Computed values

layered hexagonal ZnO alloyed with Na and Y (8.33% and 8.33% of the cation sublattice, respectively), flat layers imposed (fully relaxed, single Zn40Na4Y4O48 SQS) was studied in LDA (remark: not checked against measurements), where its relative energy (wurtzite phase = 0) equals 71.3 meV per formula unit. layered hexagonal GaN alloyed with Sr and Hf (12.5% and 12.5% of the cation sublattice, respectively), flat layers imposed (fully relaxed, single Ga36Sr6Hf6N48 SQS) was studied in LDA (remark: not checked against measurements), where its relative energy (wurtzite phase = 0) equals 311.9 meV per formula unit. strontium-doped Zn0.67Mg0.33O, rocksalt phase, doping level 16.7% of cation sites (fully relaxed, single Zn24Mg16Sr8O48 SQS) was studied in r2SCAN (remark: the same calculation in r2SCAN+rVV10 missed its lab check), where its relative energy (wurtzite phase = 0) equals 73.3 meV per formula unit. Within r2SCAN+rVV10, rs-AlN with 25 cation% Ca and 25 cation% Ge (fully relaxed, single Al24Ca12Ge12N48 SQS) (remark: this method missed its lab check) is found to have a relative energy (wurtzite phase = 0) of 361.7 meV per formula unit.